[rev-vdW-DF2] the reaction Cu(P(CH3)3)(acac)* → Cu(acac)* + P(CH3)3* on Al-terminated θ-CuAl2(001) precovered with 16.4 H per nm², 1.83 nm² cell, acac: acetylacetonate (remark: this method missed its lab check on clean surfaces' barriers; the saddle has no imaginary mode on a rigid slab; the surface itself rearranges; the layer rearranges into a higher form than its reference, and a lower one may exist; may include a further rebuilding of the surface; the clean surface's value is doubtful): transition-state energy relative to that on the clean surface, both referenced to the gas phase = 1.87 eV
[RPBE//rev-vdW-DF2] Pt(CH2CHCH2)2* scission to Pt(CH2CHCH2)(CH2CHCH)* + H* on Si-terminated PtSi (011) (axis convention b < a < c) precovered by 17.7 Pt nm⁻², simulation cell of 1.58 nm² in the surface plane (remark: DFT didn't follow the whole path; it binds differently on the clean surface): transition-state energy relative to that on the clean surface, both referenced to the gas phase = 1.40 eV
[RPBE//rev-vdW-DF2] elementary step chd* → cyclo[CH2CHCHCHCHCH]* + H* on Ir(111) with coadsorbed CO at 5.8 per nm², 1.03 nm² cell, chd: 1,3-cyclohexadiene (remark: the layer rearranges into a higher form than its reference, and a lower one may exist): transition-state energy relative to that on the clean surface, both referenced to the gas phase = 1.54 eV
[RPBE//rev-vdW-DF2] Ru(acac)3* → Ru(acac)2* + acac* on O-precovered Ru(0001) (5.0 O/nm²), 1.59 nm² cell, acac: acetylacetonate (remark: the barrier may be far too high, as the path may not begin at the reactant's lowest pose; DFT didn't follow the whole path; the clean surface's value is doubtful): transition-state energy relative to that on the clean surface, both referenced to the gas phase = 1.54 eV
[r2SCAN+rVV10//rev-vdW-DF2] Mo((CH3)3CN)2(N(CH3)2)2* → Mo((CH3)3CN)2(N(CH3)2)* + N(CH3)2* step on Mo(110) with a preadsorbed CO layer of 9.1 nm⁻², simulation cell of 1.75 nm² in the surface plane (remark: the same calculation in rev-vdW-DF2 missed its lab check on clean surfaces' barriers; it binds differently on the clean surface): transition-state energy relative to that on the clean surface, both referenced to the gas phase = 3.12 eV
[rev-vdW-DF2] AlH(CH3)2* → AlH(CH3)* + CH3* on Al/Ir-terminated IrAl(110) with 15.6 Ir/nm² preadsorbed, simulation cell of 1.02 nm² in the surface plane (remark: this method missed its lab check on clean surfaces' barriers; the clean surface was searched harder than the layer; the clean surface's value is doubtful; further bonds break past the saddle): transition-state energy relative to that on the clean surface, both referenced to the gas phase = -0.46 eV
[RPBE//rev-vdW-DF2] surface reaction SiH3Cl(ad) → SiH2Cl(ad) + H(ad) on the Si termination of tetragonal WSi2(112) in the presence of preadsorbed Si (9.6 atoms per nm²), simulation cell of 1.24 nm² in the surface plane (remark: the surface itself rearranges; the clean surface's value is doubtful): transition-state energy relative to that on the clean surface, both referenced to the gas phase = 0.16 eV
[rev-vdW-DF2] Si3H8* → SiH3SiH2SiH2* + H* over Si-terminated CoSi2(111) in the presence of 3.6 CO per nm², simulation cell of 1.12 nm² in the surface plane (remark: this method missed its lab check on clean surfaces' barriers; the clean surface's value is doubtful; it binds differently on the clean surface): transition-state energy relative to that on the clean surface, both referenced to the gas phase = 0.31 eV
[rev-vdW-DF2] the reaction CoH(PF3)4* → Co(PF3)4* + H* on Co/Si-terminated CoSi(100) precovered with 5.1 CH3 per nm², 1.56 nm² cell (remark: this method missed its lab check on clean surfaces' barriers; the barrier may be too high, as the path starts above the reactants' lowest state; the clean surface's value is doubtful): transition-state energy relative to that on the clean surface, both referenced to the gas phase = 0.66 eV
[optB88-vdW//rev-vdW-DF2] TiF4* → TiF3* + F* over Al-terminated Al3Ti(110) in the presence of 5.7 C2H5 per nm², simulation cell of 1.4 nm² in the surface plane (remark: the same calculation in rev-vdW-DF2 missed its lab check on clean surfaces' barriers; the barrier may be too high, as the path starts above the reactants' lowest state; the saddle has no imaginary mode on a rigid slab; the layer rearranges into a higher form than its reference, and a lower one may exist): transition-state energy relative to that on the clean surface, both referenced to the gas phase = 1.40 eV
[rev-vdW-DF2] reaction Sc(N(CH3)2)3* → Sc(CH3NCH2)(N(CH3)2)2* + H* on Al/Sc-terminated Al3Sc(111) precovered with 3.4 CH3CH(CH2)CH3 per nm², simulation cell of 2.03 nm² in the surface plane (remark: this method missed its lab check on clean surfaces' barriers; it binds differently on the clean surface): transition-state energy relative to that on the clean surface, both referenced to the gas phase = 2.71 eV
[RPBE//rev-vdW-DF2] reaction Rh(EtCp)(chd)* → Rh(chd)* + (EtCp)* on Rh(111) precovered with 7.6 O per nm², 1.57 nm² cell, chd: 1,3-cyclohexadiene (remark: the layer has a lower arrangement that the search missed; counts from the reactant's rearranged layer; the top may be too high, as its layer is in a higher form than the reactant's; the search may have missed a lower arrangement of the layer; the clean surface's value is doubtful; DFT didn't follow the whole path; it binds differently on the clean surface): transition-state energy relative to that on the clean surface, both referenced to the gas phase = 0.99 eV
[RPBE//rev-vdW-DF2] the reaction SiH3N(CH3)2* → N(CH3)2* + SiH3* on Si-terminated MnP-type RhSi(011) (axes b < a < c) precovered with 3.8 CH2CHCH2 per nm², 1.58 nm² cell (remark: the layer has a lower arrangement that the search missed; the layer rearranges into a higher form than its reference, and a lower one may exist; only an estimate, as no saddle converged): transition-state energy relative to that on the clean surface, both referenced to the gas phase = 0.57 eV
[RPBE//rev-vdW-DF2] Ni(PF3)4* → Ni(PF3)3* + PF3* on Ni/Si-terminated NiSi(111) with 2.6 Si/nm² preadsorbed, simulation cell of 1.54 nm² in the surface plane (remark: the clean surface was searched harder than the layer; it binds differently on the clean surface): transition-state energy relative to that on the clean surface, both referenced to the gas phase = -0.19 eV
[rev-vdW-DF2] SiHCl3* → SiHCl2* + Cl* on Si-terminated C54-TiSi2(111) with preadsorbed N(CH3)2 at 3.7 nm⁻², simulation cell of 1.36 nm² in the surface plane (remark: this method missed its lab check on clean surfaces' barriers; the barrier may be too high, as the path starts above the reactants' lowest state; the surface itself rearranges; only an estimate, as no saddle converged; it binds differently on the clean surface): transition-state energy relative to that on the clean surface, both referenced to the gas phase = 0.47 eV
[r2SCAN+rVV10//rev-vdW-DF2] SiCl4* → SiCl3* + Cl* on the Si-terminated tetragonal MoSi2(112) surface with 1.8 C6H6/nm² preadsorbed, simulation cell of 1.65 nm² in the surface plane (remark: the same calculation in rev-vdW-DF2 missed its lab check on clean surfaces' barriers; the clean surface's cell may differ in width): transition-state energy relative to that on the clean surface, both referenced to the gas phase = -0.27 eV
[r2SCAN+rVV10//rev-vdW-DF2] SiH3CH3* scission to SiH2CH3* + H* on Si-terminated IrSi (011) (axis convention b < a < c) precovered by 5.1 F nm⁻², simulation cell of 1.57 nm² in the surface plane (remark: the same calculation in rev-vdW-DF2 missed its lab check on clean surfaces' barriers; the clean surface's value is doubtful): transition-state energy relative to that on the clean surface, both referenced to the gas phase = -0.35 eV
[RPBE//rev-vdW-DF2] reaction TiBr4* → TiBr3* + Br* on Al-terminated γ-TiAl(110) precovered with 6.6 C2H5 per nm², simulation cell of 1.37 nm² in the surface plane (remark: the barrier may be too high, as the path starts above the reactants' lowest state; the surface itself rearranges; may include the slab's own magnetism; the layer rearranges into a higher form than its reference, and a lower one may exist; may include a further rebuilding of the surface; it binds differently on the clean surface): transition-state energy relative to that on the clean surface, both referenced to the gas phase = 4.10 eV
[r2SCAN+rVV10//rev-vdW-DF2] Al(CH3)3* → Al(CH3)2* + CH3* on Al/Rh-terminated RhAl(110) with 15.8 Rh/nm² preadsorbed, simulation cell of 1.01 nm² in the surface plane (remark: the same calculation in rev-vdW-DF2 missed its lab check on clean surfaces' barriers; only an estimate, as no saddle converged; the clean surface's value is doubtful; further bonds break past the saddle): transition-state energy relative to that on the clean surface, both referenced to the gas phase = -0.99 eV
[optB88-vdW//rev-vdW-DF2] SiH3Cl* → SiH3* + Cl* over Si-terminated TaSi2(10-12) in the presence of 3.9 N(CH3)2 per nm², simulation cell of 1.53 nm² in the surface plane (remark: the same calculation in rev-vdW-DF2 missed its lab check on clean surfaces' barriers; the layer rearranges into a higher form than its reference, and a lower one may exist; it binds differently on the clean surface): transition-state energy relative to that on the clean surface, both referenced to the gas phase = 1.19 eV
[r2SCAN+rVV10//rev-vdW-DF2] Si3H8* dissociation into SiH3SiHSiH3* and H* on Si-terminated NbSi2(10-12) with 5.2 preadsorbed I atoms per nm², simulation cell of 1.53 nm² in the surface plane (remark: the same calculation in rev-vdW-DF2 missed its lab check on clean surfaces' barriers; the layer rearranges into a higher form than its reference, and a lower one may exist; it binds differently on the clean surface): transition-state energy relative to that on the clean surface, both referenced to the gas phase = 1.31 eV